Simulation summary

Sc0.25La0.75Pd3 [#221], random solid solution by r²SCAN => average scandium–palladium nearest-neighbour (NN) separation 2.86 Å, average lanthanum–palladium nearest-neighbour (NN) separation 2.96 Å
monoclinic HfO2 [#14], Mg(Hf)-Nb(Hf) associate by HSE06 => complex binding energy for EF at midgap (energy released on pairing) 0.65 eV, complex binding energy for EF at the CBM (energy released on pairing) -0.39 eV, complex binding energy for neutral pair from neutral constituents (energy released on pairing) 2.58 eV
rhombohedral Cd2HgO3 [#166], point defect Cl(O), Wyck. 3b, frac. coords. 0 0 0.5 by r2SCAN with HSE06 band edges (remark: further charges may be stable) => (+1/0) thermodynamic transition level above the valence band edge 1.30 eV, donor ionization energy (+1/0) 0.02 eV
monoclinic GeS3Sn [#14], point defect N(S), 4e (0.05, 0.68, 0.92), under optimal growth conditions for forming this defect by r2SCAN+rVV10 with HSE06 band edges (remark: further charges may be stable) => defect formation energy with EF halfway between the VBM and CBM 1.71 eV
orthorhombic RhSc3Si3 [#62], neutral point defect V(Sc), Wyckoff 4c, x = 0.1, y = 0.25, z = 0.42, scandium-rich by r²SCAN => formation enthalpy 3.24 eV
rhombohedral BaO2Sr [#166], point defect Ba(Sr) by r2SCAN with HSE06 band edges => number of unpaired electrons per defect of charge +1 1, number of unpaired electrons per defect of charge 0 0.00
tetragonal SV3(1 1 0) surface [#121], terminated by V over 2 V by r²SCAN => surface formation energy 1.75 J/m²
double perovskite DyO6RuSr2(1 0 -1) surface, terminated by O over O and O by r²SCAN => Δz of surface O (positive away from the slab center) -0.34 Å
tetragonal RhSi3Sm(1 0 1) surface [#107], terminated by Si over Si and Rh by r²SCAN => workfunction 4.84 eV
HfSiO4 [I41/amd], La on Hf's site next to Ti on Hf's site by PBE0 => (+2/+1) thermodynamic transition level above the valence band edge 0.49 eV, (+1/0) thermodynamic transition level above the valence band edge 0.67 eV, acceptor ionization energy (0/-1) 1.31 eV, (-1/-2) thermodynamic transition level above the valence band edge 4.48 eV, (-2/-3) thermodynamic transition level above the valence band edge 7.02 eV
orthorhombic LaO9Ta3 [#62], point defect Zr(La), Δμ at the growth limit of lowest defect ΔHf by r2SCAN with HSE06 band edges (remark: further charges may be stable) => E_f(q = +1, EF = E_VBM) -2.25 eV
Ca0.65Sr0.35MoO4 [#88], random solid solution by HSE06 => calculated Eg 5.00 eV
hexagonal O22Sn5W8 [#176], self-localized electron by r²SCAN (remark: the carrier may be free) => polaron self-trapping energy 0.20 eV
rock-salt BaTe [#225], point defect F(Te) by HSE06 => (+1/0) thermodynamic transition level above the valence band edge 2.26 eV, donor ionization energy (+1/0) 0.04 eV
cubic BeTe4Zn3 [#215], point defect Li(Be) by DD-RSH-CAM => acceptor ionization energy (0/-1) 0.10 eV, (0/-1) thermodynamic transition level below the conduction band edge 3.06 eV
rhombohedral F3Ir(0001) surface [#167], terminated by a half layer of Ir over 3 F, from the bulk band edges by HSE06 => valence band maximum below the vacuum level 7.99 eV
orthorhombic AuK2Sb(3 1 0) surface [#63], terminated by a half layer of K over Sb, a half layer of K and 2 Au by r2SCAN+rVV10 => isotropic part of the surface stress tensor (positive for tension) 0.2 N/m
BaMo0.75Zr0.25O3 [#123], random solid solution by r2SCAN+U => mean abs. μ_spin in Mo spheres 1.05 Bohr magnetons
β-B4O7Sn, self-localized electron by r²SCAN (remark: no self-trapped carrier was found) => polaron self-trapping energy 0.00 eV
monoclinic O8P2SnSr(2 0 -1) surface [#15], terminated by a half layer of Sr over O, from the bulk band edges by r²SCAN => valence band maximum below the vacuum level 7.85 eV
cubic Hf3NbO [#221], neutral point defect V(Hf), Hf-rich growth conditions by r²SCAN => formation enthalpy 1.93 eV
WMo [P4/nmm], (001) surface, ending in 2 Mo over WMo and, on the other side, ending in WMo over 2 W by r²SCAN => mean surface excess energy per unit area 3.78 J/m², average tensile surface stress (τ11 + τ22)/2 2.9 N/m
SrMg3SiN4 [I41/a], Co on Mg's site, site 16f at 0.02 0.41 0.56, in the growth that favours it most by r2SCAN with HSE06 band edges => defect formation energy with EF halfway between the VBM and CBM 1.33 eV
LiRhF6 [R-3], (01-12) surface, ending in F over 2 F by r²SCAN => Δz of surface F (positive away from the slab center) 0.04 Å